Simulation summary

| formula | symmetry | case | theory | result |
|---|---|---|---|---|
| Cd4BeTe5 | I-4 | (210) surface | the study of adsorption in HSE06 (starting from r2SCAN+rVV10's structures) | hybrid-DFT (HSE06) adsorption energy for *H 1.48 eV |
| Ti4GaC2 | Cmcm | (130) surface | the study of adsorption in HSE06 (starting from r2SCAN's structures) | hybrid-DFT (HSE06) adsorption energy for *H -1.18 eV; hybrid-DFT (HSE06) adsorption energy for *N -2.49 eV; HSE06 adsorption energy of H relative to that of N 1.31 eV |